First-principles data

Formula & Case & Functional & Remark & ¹⁷O quadrupole coupling constant (C_Q) [MHz] \\
\hline
a-InGaZnO$_{4}$ at a low density of 4.75 g/cm³ & O atom (bonded to 1 In and 2 Ga at 1.85 to 2.04 Å), defect-free, quenched sample 3 & HSE06 on r2SCAN geometries & such values missed their lab check; a learned potential made the glass & 5.63 \\